First-principles data

HSE (33% exact exchange) defect energies in mass action predicts that CuI:Li ([Li] = 10^18.5 cm⁻³, growth temperature 291 °C, anion share 1) has a decimal logarithm of the hole number density per cubic centimetre of 20.72, a decimal logarithm of the compensation charge density in cm⁻³ of 12.22, a log₁₀ solid solubility (cm⁻³) of 20.61 and a thermodynamic supersaturation of -0.237 eV.
r²SCAN gives NaLiAl₂O₄ (#166) a mass density of 3.53 g cm⁻³, an energy relative to the most stable decomposition products of 18 meV atom⁻¹ and a cohesion energy of 5.52 eV per atom.
the study of a defect (r2SCAN, against HSE06's band edges) predicts that interstitial H in InAlS3 (Cc) has a defect formation energy E_f (EF at midgap, most favorable chemical potentials) of 0.99 eV.
Our DFT code (PBEsol) predicts that Si: silicon with 1 Pd and 2 H added, and 1 Si removed, in charge state −1, structure c0b74b has a relative energy (starting structure = 0) of -1.94 eV.
VASP (PBEsol with hybrid band edges) gives 45% SnO₂-alloyed GeO₂ (dopant: Al at 10^15.85/cm³, T_growth: 1000 °C, anion share: 0.3, hydrogen pressure during growth: 10^−4 bar) (remark: hydrogen from H2 or its compound with the anion, whichever gives it the lower chemical potential) an acceptor transition level relative to the VBM of 0.632 eV.
HSE06+D3 gives IrPTe (#29) a calculated Eg of 1.30 eV.
r2SCAN+rVV10 predicts that Ca₃NPo (#221) has a mass density of 4.85 g cm⁻³, an energy relative to the most stable decomposition products of 84 meV atom⁻¹, a cohesion energy of 3.92 eV per atom and a total DOS at the Fermi energy of 0.35 per eV per atom.
Our DFT code (LDA, rigid bands) gives H|Ge3|F at −1.5% strain with 8×10¹² holes per cm² a Stark shift of the band gap of -39 meV.